{"compound": "ordered Mg0.5Zn0.5O", "space_group": "No. 26", "system": "uniaxially strained by +3% along [100]", "method": "r2SCAN", "distance from magnesium to the furthest atom in its first coordination sphere [Å]": 1.983, "avg. transverse strain ε_T [%]": -1.157}
{"compound": "MgSnO2", "space_group": "P21/m", "system": "+0.5% uniaxial strain along [010]", "method": "PBEsol", "distance from magnesium to the furthest atom in its first coordination sphere [Å]": 2.018, "avg. transverse strain ε_T [%]": -0.098}
{"compound": "CdMgO3Zn", "space_group": "No. 8", "system": "P = 4 GPa", "method": "PBEsol", "distance from magnesium to the furthest atom in its first coordination sphere [Å]": 1.953, "relative change in volume ΔV/V_0 [%]": -3.010}
{"compound": "Mg3N8W2Zn3", "space_group": "No. 6", "system": "biaxially strained by +1.5% in the (001) plane", "method": "PBEsol", "distance from magnesium to the furthest atom in its first coordination sphere [Å]": 2.134, "ε_zz (z normal to the (001) plane) [%]": -1.315}
{"compound": "MgO5Zr2", "space_group": "No. 63", "system": "biaxially strained by +0.75% in the (001) plane", "method": "PBEsol", "distance from magnesium to the furthest atom in its first coordination sphere [Å]": 2.252, "ε_zz (z normal to the (001) plane) [%]": -0.518}
{"compound": "Cd2MgTe5Zn2", "space_group": "No. 44", "system": "biaxially strained by +2% in the (001) plane", "method": "PBEsol", "distance from magnesium to the furthest atom in its first coordination sphere [Å]": 2.788, "ε_zz (z normal to the (001) plane) [%]": -2.562}
{"compound": "Ag2Mg", "space_group": "No. 63", "system": "P = 12 GPa", "method": "PBEsol", "distance from magnesium to the furthest atom in its first coordination sphere [Å]": 2.952, "relative change in volume ΔV/V_0 [%]": -10.04}
{"compound": "MgHfTa2O8", "space_group": "C2", "system": "+1% uniaxial strain along [001]", "method": "PBE", "distance from magnesium to the furthest atom in its first coordination sphere [Å]": 2.284, "avg. transverse strain ε_T [%]": -0.333}
{"compound": "Cd2MgO4Zn", "space_group": "No. 6", "system": "uniaxially strained by +1% along [001]", "method": "PBEsol", "distance from magnesium to the furthest atom in its first coordination sphere [Å]": 1.996, "avg. transverse strain ε_T [%]": -0.511}
{"compound": "GeMgO3", "space_group": "No. 12", "system": "biaxially strained by -1% in the (001) plane", "method": "PBEsol", "distance from magnesium to the furthest atom in its first coordination sphere [Å]": 2.112, "ε_zz (z normal to the (001) plane) [%]": 0.446}